First-principles data

| compound | theory | remark | result | experiment |
|---|---|---|---|---|
| GeTe(110) (Fm-3m) on top of BaZnF4(010) (Cmc2_1) | r2SCAN+rVV10 with HSE06 band edges | - | valence offset (film less substrate) 4.70 eV; conduction offset (film less substrate) -2.18 eV | - |
| RbHoO2(0001) (R-3m) on top of SiC2N4(110) (Pn-3m) | r2SCAN+rVV10 with HSE06 band edges | 4f levels left out | valence offset (film less substrate) 1.57 eV; conduction offset (film less substrate) 1.07 eV | - |
| I-42d CuBS2(110) on P63/mmc WS2(0001) | r2SCAN+rVV10 with HSE06 band edges | - | valence offset (film less substrate) -0.59 eV; conduction offset (film less substrate) 0.64 eV | - |
| I-42d MgGeAs2(001) on I-42d CuAlTe2(001), fit 2 | r2SCAN+rVV10 with HSE06 band edges | not checked against measurements | valence offset (film less substrate) -0.40 eV; conduction offset (film less substrate) -0.99 eV | - |
| AlSb(100) (F-43m) on top of GaSb(100) (F-43m), fit 2 | r2SCAN+rVV10 | - | valence offset (film less substrate) -0.46 eV | the interface of GaSb with AlSb: valence band offset 0.4 eV (GaSb's edge is the higher, superlattice) |
| Ge(110) (Fd-3m) on top of ZnSnP2(110) (I-42d) | r2SCAN+rVV10 | not checked against measurements | valence offset (film less substrate) 0.77 eV; conduction offset (film less substrate) -0.16 eV | - |
| LaFeO3(100) (Pnma) on top of Cu3TaS4(110) (P-43m) | r2SCAN+rVV10 with HSE06 band edges | - | valence offset (film less substrate) -1.43 eV; conduction offset (film less substrate) -0.61 eV | - |
| Nb2O5(100) (C2/c) on top of BAs(110) (F-43m) | r2SCAN+rVV10 with HSE06 band edges | - | valence offset (film less substrate) -3.55 eV; conduction offset (film less substrate) -1.20 eV | - |